- Rh3Ti5 (Im-3m): PBEsol bulk elastic modulus 186 GPa
- Ga2TlAg3S6 (I-4): PET-OMAD-S (machine-learned potential) bulk elastic modulus 63 GPa
- Ni3Co4Pt (Pmm2): SevenNet-0 (machine-learned potential) bulk elastic modulus 219 GPa
- Y2S3 (P21/m): SOGGA bulk elastic modulus 65 GPa